DFT results

LaMn$_{2}$C$_{3}$ (No. 63) | DFT-r2SCAN | average Bader volume per La atom: 21.2 Å3 | average Bader volume per Mn atom: 10.0 Å3 | average Bader volume per C atom: 12.4 Å3
CaAuGa (No. 187) | DFT-r2SCAN | average Bader volume per Ca atom: 13.7 Å3 | average Bader volume per Au atom: 29.9 Å3 | average Bader volume per Ga atom: 21.9 Å3
CsVO$_{2}$(NO$_{3}$)$_{2}$ (No. 19) | DFT-r2SCAN | average Bader volume per Cs atom: 37.5 Å3 | average Bader volume per V atom: 7.0 Å3 | average Bader volume per N atom: 5.8 Å3 | average Bader volume per O atom: 16.1 Å3
Ba$_{2}$Y$_{2}$Ge$_{4}$O$_{13}$ (No. 15) | DFT-r2SCAN | average Bader volume per Ba atom: 24.1 Å3 | average Bader volume per Y atom: 12.5 Å3 | average Bader volume per Ge atom: 7.9 Å3 | average Bader volume per O atom: 15.1 Å3
K$_{3}$Ag$_{2}$CrF$_{9}$ (No. 164) | r2SCAN+U | average Bader volume per K atom: 20.3 Å3 | average Bader volume per Ag atom: 15.8 Å3 | average Bader volume per Cr atom: 7.4 Å3 | average Bader volume per F atom: 15.0 Å3
Sc4GeP2 (Cmcm) | DFT-r2SCAN | average Bader volume per Sc atom: 12.6 Å3 | average Bader volume per Ge atom: 34.8 Å3 | average Bader volume per P atom: 28.9 Å3
Sr$_{2}$AgAl$_{3}$Ge$_{4}$ (No. 115) | DFT-r2SCAN | average Bader volume per Sr atom: 19.4 Å3 | average Bader volume per Ag atom: 22.3 Å3 | average Bader volume per Al atom: 11.1 Å3 | average Bader volume per Ge atom: 30.5 Å3
MgMnV(PO$_{4}$)$_{2}$F$_{2}$ (No. 1) | r2SCAN+U | average Bader volume per Mg atom: 5.1 Å3 | average Bader volume per Mn atom: 9.7 Å3 | average Bader volume per V atom: 6.9 Å3 | average Bader volume per P atom: 2.8 Å3 | average Bader volume per O atom: 15.6 Å3 | average Bader volume per F atom: 14.3 Å3
Ca$_{2}$Au$_{7}$Al$_{3}$ (No. 10) | DFT-r2SCAN | average Bader volume per Ca atom: 14.2 Å3 | average Bader volume per Au atom: 25.2 Å3 | average Bader volume per Al atom: 10.0 Å3
rhombohedral Ba2NiO6Ru (R-3m) | r2SCAN+U | average Bader volume per Ba atom: 21.7 Å3 | average Bader volume per Ni atom: 8.3 Å3 | average Bader volume per Ru atom: 9.1 Å3 | average Bader volume per O atom: 12.2 Å3
MgPd$_{3}$ (No. 225) | DFT-r2SCAN | average Bader volume per Mg atom: 5.5 Å3 | average Bader volume per Pd atom: 18.6 Å3
C10H10N2O7S2Zn2 (C2/c) | r2SCAN+rVV10 | average Bader volume per N atom: 13.7 Å3 | average Bader volume per H atom: 5.2 Å3 | average Bader volume per Zn atom: 10.8 Å3 | average Bader volume per C atom: 10.6 Å3 | average Bader volume per O atom: 16.7 Å3 | average Bader volume per S atom: 13.0 Å3
LaPdScTe3 (P21/m) | r2SCAN+rVV10 | average Bader volume per La atom: 22.9 Å3 | average Bader volume per Pd atom: 20.4 Å3 | average Bader volume per Sc atom: 11.7 Å3 | average Bader volume per Te atom: 35.9 Å3
Rb$_{2}$Mn$_{3}$Se$_{4}$ (No. 72) | r2SCAN+rVV10 | average Bader volume per Rb atom: 27.6 Å3 | average Bader volume per Mn atom: 14.5 Å3 | average Bader volume per Se atom: 36.2 Å3
Cu$_{2}$AlCrO$_{4}$ (No. 164) | r2SCAN+U | average Bader volume per Cu atom: 13.6 Å3 | average Bader volume per Al atom: 3.3 Å3 | average Bader volume per Cr atom: 7.4 Å3 | average Bader volume per O atom: 11.3 Å3
La$_{8}$Au$_{2}$Ga (No. 12) | DFT-r2SCAN | average Bader volume per La atom: 29.4 Å3 | average Bader volume per Au atom: 36.5 Å3 | average Bader volume per Ga atom: 35.7 Å3
Ce(BH4)3 (Fm-3c) | DFT-r2SCAN | average Bader volume per Ce atom: 18.7 Å3 | average Bader volume per B atom: 3.6 Å3 | average Bader volume per H atom: 10.1 Å3
Mg2Pd2AgZn5 (P4/mbm) | DFT-r2SCAN | average Bader volume per Mg atom: 6.3 Å3 | average Bader volume per Pd atom: 22.6 Å3 | average Bader volume per Ag atom: 20.6 Å3 | average Bader volume per Zn atom: 16.4 Å3
Mg(IO$_{3}$)$_{2}$·4H$_{2}$O (No. 14) | r2SCAN+rVV10 | average Bader volume per Mg atom: 4.6 Å3 | average Bader volume per H atom: 1.6 Å3 | average Bader volume per I atom: 17.7 Å3 | average Bader volume per O atom: 16.5 Å3
Sr$_{2}$AgIn$_{8}$ (No. 123) | DFT-r2SCAN | average Bader volume per Sr atom: 19.2 Å3 | average Bader volume per Ag atom: 22.4 Å3 | average Bader volume per In atom: 29.5 Å3
LaPoI (No. 59) | r2SCAN+rVV10 | average Bader volume per La atom: 24.2 Å3 | average Bader volume per Po atom: 53.0 Å3 | average Bader volume per I atom: 54.4 Å3
LaMg$_{3}$As$_{3}$ (No. 148) | r2SCAN+rVV10 | average Bader volume per La atom: 22.7 Å3 | average Bader volume per Mg atom: 7.0 Å3 | average Bader volume per As atom: 44.7 Å3
TlSiF$_{5}$ (No. 44) | DFT-r2SCAN | average Bader volume per Tl atom: 32.0 Å3 | average Bader volume per Si atom: 2.5 Å3 | average Bader volume per F atom: 16.4 Å3
Y$_{2}$TeSe (No. 160) | r2SCAN+rVV10 | average Bader volume per Y atom: 17.3 Å3 | average Bader volume per Te atom: 38.9 Å3 | average Bader volume per Se atom: 31.6 Å3